Calculated properties

crystal; system; theory; remark; quadrupole coupling C_Q of ¹⁷O [MHz]; field-gradient asymmetry η
InGaZnO4 with an amorphous structure; "O atom (bonded to 3 Ga; 2.65 Å from the defect) at interstitial H (charge -1; as H on metal; nearest metals In at 1.9 Å, In at 2.2 Å, Ga at 2.6 Å, Ga at 2.6 Å and Zn at 2.8 Å)"; r2SCAN; "such values missed their lab check; a learned potential made the glass; usually not the lowest form at this charge"; 5.97; 0.45